Calculated properties

Q: What does r2SCAN+rVV10 give for triclinic C14H11CdClN4S (No. 2)?
A: The effective mass of electrons is 9.10 m_0.

Q: What does r2SCAN shifted to the HSE06 gap give for monoclinic Ca2SrF7 (No. 12)?
A: The long-wavelength index of refraction is 1.66, the ion-clamped dielectric constant is 2.76, the refractive index n (λ = 589 nm) is 1.87, the Δn (long-wavelength limit) is 0.585, the Δn at 589 nm is 1.052 and the direct absorption onset at α = 1 μm⁻¹ is 2.85 eV.

Task: estimate the r2SCAN+rVV10 result for KTlCl4 (I41/a).
Answer: shear modulus G 6.8 GPa, modulus of elasticity in tension 18.1 GPa, Poisson's ratio (μ) 0.33, density 3.62 g/cm3, modulus of hydrostatic compression 17.7 GPa and universal anisotropic index 0.52

Task: estimate the r2SCAN+rVV10 result for Sr5Ga2As6 (Pbam).
Answer: V_zz at the Ga nucleus 7.08 ×10²¹ V/m², quadrupole asymmetry parameter for gallium 0.06, magnitude of the Ga quadrupole coupling constant 29.3 MHz and highest zero-field quadrupole resonance frequency of the Ga nuclei 14.7 MHz

Task: estimate the r²SCAN result for V2CrNiIr2Al2 (P-4m2).
Answer: average Bader volume per V atom 9.4 Å3, average Bader volume per Cr atom 12.1 Å3, average Bader volume per Ni atom 13.7 Å3, average Bader volume per Ir atom 24.9 Å3 and average Bader volume per Al atom 5.2 Å3

Task: estimate the r2SCAN+rVV10 result for tetragonal AuLaTe2 (No. 113).
Answer: V_zz at the La nucleus -8.09 ×10²¹ V/m², quadrupole asymmetry parameter for lanthanum 0.65, magnitude of the La quadrupole coupling constant 40.3 MHz, highest zero-field quadrupole resonance frequency of the La nuclei 8.26 MHz, V_zz at the Te nucleus 33.0 ×10²¹ V/m² and quadrupole asymmetry parameter for tellurium 0.86

Q: What does r²SCAN give for cubic Al2YLa (No. 225)?
A: The real part of the dielectric function at 633 nm is -5.9 and the absorptive part ε_2 of the complex permittivity for 633 nm light is 29.

Q: What does r²SCAN give for tetragonal GaTaMn2 (No. 123)?
A: The average imaginary part of the interband relative permittivity (800–2500 nm) is 25.

Q: What does r²SCAN give for CeRhIn5 (P4/mmm)?
A: The E_f is -0.6 eV/atom.

Task: estimate the r²SCAN result for AgIn2Ga2 (Ibam).
Answer: free-carrier plasma energy without interband screening 6.62 eV, minimum unscreened plasma energy over polarizations 5.56 eV, energy of the lowest-lying plasmon 12.00 eV, negative of the ratio of the real to the imaginary part of the permittivity at 633 nm 1.2, solar absorptivity of the opaque material 18 % and T_vis of a 10 nm film 16 %

Q: What does r²SCAN give for La4IrPd2 (C2/m) (remark: metallic, and in good metals electrons carry most of the heat)?
A: The ratio of bulk to shear moduli (K/G) is 4.15, the speed of sound (longitudinal) is 3.01 km/s, the transverse sound velocity is 1.29 km/s, the Debye velocity is 1.45 km/s, the T_D is 141 K and the κ_L,min is 0.33 W m-1 K-1.

Q: What does r2SCAN shifted to the HSE06 gap give for Mn2ZrS4 (P4122)?
A: The theoretical excess of the optical onset over the energy gap is 0.54 eV, the direct absorption onset at α = 10 μm⁻¹ is 2.61 eV, the direct absorption coefficient at 589 nm is 2.9 per μm and the ideal solar cell efficiency η (thickness L = 0.5 μm, direct absorption) is 18.6 %.

Task: estimate the r²SCAN result for hexagonal FeZr6Si2 (No. 189).
Answer: resistivity–mean free path product along the worst axis 24.5 ×10⁻¹⁶ Ω m² and spin polarization P of the electric current 18 %

Q: What does r²SCAN give for tetragonal Pt3NiSr2Ge4 (No. 115)?
A: The interband contribution to ε_2 at 3 eV is 6.5 and the interband contribution to ε_2 at 5 eV is 5.9.

Task: estimate the r2SCAN+U result for Mg14ZnVO16 (P4/mmm).
Answer: avg. Bader charge (Mg) 1.74 e, avg. Bader charge (Zn) 1.30 e, avg. Bader charge (V) 1.45 e and avg. Bader charge (O) -1.70 e

Task: estimate the r2SCAN+rVV10 shifted to the HSE06 gap result for monoclinic IrBrCl2 (No. 8).
Answer: long-wavelength index of refraction 2.23, ion-clamped dielectric constant 4.99, refractive index n (λ = 589 nm) 2.34, Δn (long-wavelength limit) 0.214, Δn at 589 nm 0.264 and ν_d 14

Q: What does r²SCAN give for tetragonal Zn2Rh2Ge (No. 127)?
A: The Rh-4d N(E_F) per eV per Rh atom is 0.55, the Zn-3d N(E_F) per eV per Zn atom is 0.007, the Ge-4s N(E_F) per eV per Ge atom is 0.078 and the Ge-4p N(E_F) per eV per Ge atom is 0.39.

Task: estimate the r²SCAN result for tetragonal SnMg2SrGe (No. 107).
Answer: interband contribution to ε_2 at 3 eV 14 and interband contribution to ε_2 at 5 eV 5.5

Q: What does r²SCAN give for Ca3AuSi2 (P21/c)?
A: The DOS(E_F) is 0.34 per eV per atom.

Q: What does HSE06 give for orthorhombic OsOBrCl (No. 44)?
A: The size of the largest magnetic moment inside any osmium atomic sphere is 0.60 μB.

Q: What does r²SCAN give for rhombohedral Ru3FeY2 (No. 166)?
A: The d ln μ/d ln V of the magnetic moment μ is 1.22 and the modulus of hydrostatic compression is 151 GPa.

Q: What does r²SCAN give for orthorhombic PtIrMg4La2 (No. 38)?
A: The absorption cross section per particle volume (C_abs/V) for a small sphere immersed in water, 400 to 700 nm is 18 μm²/μm³ and the absorption cross section per particle volume (C_abs/V) for a small sphere immersed in water, 700 to 1350 nm is 6.2 μm²/μm³.

Task: estimate the r²SCAN result for cubic AlV6Sb (No. 200).
Answer: d ln μ/d ln V of the magnetic moment μ 0.19 and modulus of hydrostatic compression 175 GPa

Q: What does r²SCAN give for hexagonal SnTi4C2Te (No. 187)?
A: The bulk modulus K is 143 GPa.

Task: estimate the r²SCAN result for tetragonal AlAgPtPd (No. 99).
Answer: absorption cross section per particle volume (C_abs/V) for a small sphere immersed in water, 400 to 700 nm 24 μm²/μm³ and absorption cross section per particle volume (C_abs/V) for a small sphere immersed in water, 700 to 1350 nm 4.6 μm²/μm³

Task: estimate the r2SCAN+rVV10 result for C8H11N4NaO8 (P-1).
Answer: NN O–H separation 0.97 angstrom, NN N–H separation 1.03 angstrom, NN C–H separation 1.08 angstrom, NN C–O separation 1.22 angstrom and NN Na–O separation 2.26 angstrom

Q: What does r2SCAN+rVV10 give for triclinic C16H20CoN14S2 (No. 2)?
A: The number of 3d electrons per cobalt atom in filled states is 7.2, the band center ε_3d − E_VBM of occupied Co states is -1.94 eV, the number of 2p electrons per carbon atom in filled states is 2.5, the band center ε_2p − E_VBM of occupied C states is -6.20 eV, the number of 2p electrons per nitrogen atom in filled states is 3.1 and the band center ε_2p − E_VBM of occupied N states is -5.05 eV.

Q: What does r²SCAN give for tetragonal ZnNb2Ta (No. 123)?
A: The N(E_F) with SOC is 0.85 per eV per atom and the binding energy per atom relative to free atoms (SOC included) is 5.46 eV/atom.

Task: estimate the r²SCAN result for K2Mo4O13 (P-1).
Answer: average Bader volume per K atom 20.5 Å3, average Bader volume per Mo atom 9.4 Å3 and average Bader volume per O atom 15.8 Å3

Q: What does r2SCAN+rVV10 give for orthorhombic GeH3Cl (No. 36)?
A: The elastic tensor component C11 is 12.2 GPa, the elastic tensor component C12 is 5.8 GPa, the elastic tensor component C13 is 7.7 GPa, the elastic tensor component C22 is 15.2 GPa, the elastic tensor component C23 is 4.7 GPa and the elastic tensor component C33 is 15.6 GPa.

Task: estimate the r²SCAN result for YRu3B2 (P6/mmm).
Answer: number of 4d electrons per yttrium atom in filled states 1.9, normalized first moment of the occupied Y 4d projected density of states about E_F -2.33 eV, number of 4d electrons per ruthenium atom in filled states 7.2, normalized first moment of the occupied Ru 4d projected density of states about E_F -2.62 eV, number of 2p electrons per boron atom in filled states 2.4 and normalized first moment of the occupied B 2p projected density of states about E_F -3.86 eV

Task: estimate the r²SCAN result for rhombohedral Mo4AlS8 (No. 160).
Answer: spin splitting between the valence band edges 0.09 eV and conduction band edge splitting ΔE_c between spin channels 1.05 eV